DFT results

formula & case & method & remark & result \\
\hline
amorphous SiO2 surface with an OH density of 4.1 nm⁻² & dimethylbis(methylcyclopentadienyl)hafnium adsorbed on a full inhibitor layer of acetic acid (bound by AcOH + OH* → C2H3O2* + H2O; 3.4 per nm²), less one molecule per cell,, supercell area 1.45 nm², p_gas = 10 Pa & transition-state theory on rev-vdW-DF2//r2SCAN+rVV10 & not checked against measurements; one patch of a glass that a learned potential made; the slab has a lower form; with estimated vibrations & log10 of the equilibrium fractional coverage by the intact molecule, ignoring reactions (250 °C) -8.5 \\
amorphous Ta2O5 with 4.7 OH per nm² & bis(ethylcyclopentadienyl)ruthenium adsorbed on a full inhibitor layer of butanethiol (bound by BuSH + OH* → C4H9S* + H2O; 3.1 per nm²), 1.27 nm² cell, gas at 10 Pa & transition-state theory on HSE06-D3(BJ)//r2SCAN+rVV10 & not checked against measurements; one patch of a glass that a learned potential made; the slab has a lower form; with estimated vibrations & log10 of the equilibrium fractional coverage by the intact molecule, ignoring reactions (250 °C) -6.8 \\
amorphous MoO3 surface bearing 4.1 OH groups per square nanometer, a model of the native oxide on Mo metal & MoCl5 adsorbed on a full inhibitor layer of 3-hexyne (bound by hexyne + H* → C6H11*; 2.7 per nm²), less one molecule per cell,, supercell area 1.46 nm², p_gas = 10 Pa & transition-state theory on HSE06-D3(BJ)//r2SCAN+rVV10 & not checked against measurements; one patch of a glass that a learned potential made; with estimated vibrations & log10 of the equilibrium fractional coverage by the intact molecule, ignoring reactions (400 °C) -11.2 \\
clean (110) surface of tungsten & dichlorobis(cyclopentadienyl)hafnium adsorbed on a full inhibitor layer of acetylacetone (enol) (bound by Hacac → C5H7O2* + ½ H2; 2.7 per nm²), less one molecule per cell,, supercell area 1.48 nm², p_gas = 10 Pa & transition-state theory on r2SCAN+rVV10 & not checked against measurements; with estimated vibrations & log10 of the equilibrium fractional coverage by the intact molecule, ignoring reactions (250 °C) 0.0 \\
amorphous Si3N4, surface groups: 4.3 NH2/nm² + 4.3 NH/nm² & tetrakis(dimethylamido)hafnium adsorbed on a full inhibitor layer of butyltrihydroxysilane (bound by Si(nBu)(OH)3 + NH2* → SiC4H11O3* + NH3; 3.4 per nm²), supercell area 1.16 nm², p_gas = 10 Pa & transition-state theory on rev-vdW-DF2//r2SCAN+rVV10 & not checked against measurements; one patch of a glass that a learned potential made; the slab has a lower form; with estimated vibrations & log10 of the equilibrium fractional coverage by the intact molecule, ignoring reactions (250 °C) -9.7 \\
clean (0001) surface of ruthenium & RuO4 adsorbed on a full inhibitor layer of benzenethiol (bound by PhSH → C6H5* + S* + ½ H2; 1.9 per nm²), less one molecule per cell,, supercell area 1.57 nm², p_gas = 10 Pa & transition-state theory on optB88-vdW//r2SCAN+rVV10 & not checked against measurements; with estimated vibrations & log10 of the equilibrium fractional coverage by the intact molecule, ignoring reactions (250 °C) 0.0 \\
amorphous TiO2 surface with an OH density of 4.1 nm⁻² & H2 adsorbed on a full inhibitor layer of butanethiol (bound by BuSH + OH* → C4H9S* + H2O; 2.7 per nm²), supercell area 1.46 nm², p_gas = 10 Pa & transition-state theory on r2SCAN+rVV10 & this method missed its lab check on layers' densities and losses; one patch of a glass that a learned potential made & log10 of the equilibrium fractional coverage by the intact molecule, ignoring reactions (250 °C) -7.6 \\
clean (100) surface of TiN & bis(ethylcyclopentadienyl)ruthenium adsorbed on a full inhibitor layer of pivalic acid (bound by tBuCOOH → C5H9O2* + ½ H2; 3.9 per nm²), supercell area 1.78 nm², p_gas = 10 Pa & transition-state theory on optB88-vdW//r2SCAN+rVV10 & not checked against measurements; its electronic state is in doubt; the reference layer relaxed to a lower form; with estimated vibrations & log10 of the equilibrium fractional coverage by the intact molecule, ignoring reactions (250 °C) -8.5 \\
amorphous HfO2 with 6.7 OH per nm² & HfI4 adsorbed, 1.19 nm² cell, gas at 10 Pa & transition-state theory on rev-vdW-DF2//r2SCAN+rVV10 & not checked against measurements; one patch of a glass that a learned potential made & log10 of the equilibrium fractional coverage by the intact molecule, ignoring reactions (250 °C) 0.0 \\
clean (110) surface of molybdenum & HfCl4 adsorbed on a full inhibitor layer of butanal (bound by butanal → C4H7O* + ½ H2; 5.9 per nm²), less one molecule per cell,, supercell area 1.54 nm², p_gas = 10 Pa & transition-state theory on rev-vdW-DF2//r2SCAN+rVV10 & not checked against measurements; the adsorbed precursor has a lower state, perhaps behind a barrier; with estimated vibrations & log10 of the equilibrium fractional coverage by the intact molecule, ignoring reactions (250 °C) -10.0 \\
bare Cu(111) & (cyclopentadienyl)tris(dimethylamido)hafnium adsorbed on a full inhibitor layer of butanethiol (bound by BuSH → C4H9S* + ½ H2; 6.1 per nm²), less one molecule per cell,, 1.48 nm² cell, gas at 10 Pa & transition-state theory on optB88-vdW//r2SCAN+rVV10 & not checked against measurements; with estimated vibrations & log10 of the equilibrium fractional coverage by the intact molecule, ignoring reactions (250 °C) -6.4 \\
clean C54-TiSi2(001) & HfCl4 adsorbed, supercell area 1.57 nm², p_gas = 10 Pa & transition-state theory on rev-vdW-DF2//r2SCAN+rVV10 & not checked against measurements; the slab has a lower form & log10 of the equilibrium fractional coverage by the intact molecule, ignoring reactions (250 °C) 0.0 \\
bare a-Al2O3 & MoF6 adsorbed, supercell area 1.11 nm², p_gas = 10 Pa & transition-state theory on HSE06-D3(BJ)//r2SCAN+rVV10 & not checked against measurements; one patch of a glass that a learned potential made; the adsorbed molecule has a nearly broken bond & log10 of the equilibrium fractional coverage by the intact molecule, ignoring reactions (250 °C) 0.0 \\
a-WO3 with 4.1 OH/nm² (W native oxide model) & Mo(CO)6 adsorbed, supercell area 1.46 nm², p_gas = 10 Pa & transition-state theory on r2SCAN+rVV10 & not checked against measurements; one patch of a glass that a learned potential made & log10 of the equilibrium fractional coverage by the intact molecule, ignoring reactions (250 °C) -7.7 \\
model Ru native oxide: disordered RuO2 overlayer on Ru(0001), 3.8 OH per nm² & tetrakis(dimethylamido)hafnium adsorbed on a full inhibitor layer of (dimethylamino)trimethylsilane (bound by SiMe3(NMe2) + H* → SiC3H9* + C2H7N; 2.5 per nm²), less one molecule per cell,, supercell area 1.57 nm², p_gas = 10 Pa & transition-state theory on rev-vdW-DF2//r2SCAN+rVV10 & not checked against measurements; its electronic state is in doubt; one patch of a glass that a learned potential made; with estimated vibrations & log10 of the equilibrium fractional coverage by the intact molecule, ignoring reactions (250 °C) -8.0 \\
hydroxylated monoclinic ZrO2(-111), with 4.5 bridging OH per nm², carrying the product of Mo(CO)6 → Mo(CO)5* + CO & H2 adsorbed, supercell area 1.33 nm², p_gas = 10 Pa & transition-state theory on r2SCAN+rVV10 & not checked against measurements & log10 of the equilibrium fractional coverage by the intact molecule, ignoring reactions (250 °C) -7.9 \\